Crystal & Space group & Case & Theory & Remark & Result \\
\hline
BeAl2SiN4 & I-4 & - & hybrid DFT (HSE06) & - & calculated band-gap energy 4.7 eV \\
ZrAsP(101) surface & Pnma & - & DFT (r2SCAN) & - & surface energy σ 1.2 J/m^2 \\
Ca$_7$MnTaW$_7$O$_{32}$ & P1 & - & r²SCAN+U+rVV10 & the magnetic order is undecided & magnetic moment per atom 0.1 Bohr magnetons per atom \\
Cu$_2$WO$_4$ & P2/c & - & DFT (r2SCAN) & - & mass per unit volume 7.07 g/cm^3; energy relative to the most stable decomposition products 36 meV/atom; E$_{coh}$ 5.38 eV atom⁻¹ \\
Re$_2$GeSi$_2$ & I4/mmm & spin polarisation off & DFT (r2SCAN) & - & mass per unit volume 12.34 g/cm^3; E$_{coh}$ 5.82 eV atom⁻¹; DOS at E$_F$ 0.216 per eV per atom \\
GeTe$_2$ & I$\bar{4}$2d & - & r²SCAN+rVV10 & - & magnetic moment per atom 0.0 Bohr magnetons per atom \\
Ni2Mo3O11 & P-1 & - & r²SCANh & - & magnetic moment per atom 0.0 Bohr magnetons per atom \\
PbO(0001) surface & R$\bar{3}$ & - & DFT (r2SCAN) & - & surface energy σ 0.2 J/m^2 \\
LaNb$_3$W$_3$MoS$_{14}$ & P$\bar{6}$ & - & r²SCAN+rVV10 & - & mass per unit volume 5.53 g/cm^3; E$_{coh}$ 5.71 eV atom⁻¹ \\
Ba$_3$Ca$_2$As$_2$Te$_2$ & R$\bar{3}$m & - & r²SCAN+rVV10 & - & magnetic moment per atom 0.0 Bohr magnetons per atom \\
AgI & P4/nmm & (001) surface, another cut & r²SCAN+rVV10 & - & surface energy σ 0.2 J/m^2 \\
BaZn(PO$_4$)F & P1 & - & DFT (r2SCAN) & - & mass per unit volume 4.71 g/cm^3; energy relative to the most stable decomposition products 29 meV/atom; E$_{coh}$ 5.19 eV atom⁻¹ \\